When C6H8N2O4 in P2_1/c is calculated with r2SCAN+rVV10 shifted to the HSE06 gap, the absorption threshold for vertical transitions at α = 1 μm⁻¹ is 4.92 eV, the calculated onset energy in excess of the band gap Eg is 0.33 eV, the absorption threshold for vertical transitions at α = 10 μm⁻¹ is 5.35 eV, the α_direct at λ = 589 nm is 0.00 per μm and the ideal solar cell efficiency for a 0.5 μm thick absorber with direct absorption only is 0.0 %.
We ran r²SCAN on Gd16Ir4In4O in F-43m and found that its O quadrupolar coupling constant CQ (absolute value) is 0.062 MHz and its position of the highest-frequency peak in the oxygen NQR spectrum is 0.017 MHz.
When CuScSeS in C2/m is calculated with r2SCAN shifted to the HSE06 gap, the refractive index at 589 nm at 9° to the c axis is 3.47, the b-axis refractive index at 589 nm is 3.58 and the n(589 nm) nearly ⊥ bc is 3.72.
When Ba4Ir2CuZn in P-6m2 is calculated with r2SCAN+rVV10, the electric field gradient Vzz at Cu is 5.56 ×10²¹ V/m², the Cu quadrupolar asymmetry parameter ηQ is 0.00, the Cu quadrupolar coupling constant CQ (absolute value) is 29.6 MHz, the position of the highest-frequency peak in the copper NQR spectrum is 14.8 MHz, the electric field gradient Vzz at Zn is 9.84 ×10²¹ V/m² and the Zn quadrupolar asymmetry parameter ηQ is 0.00.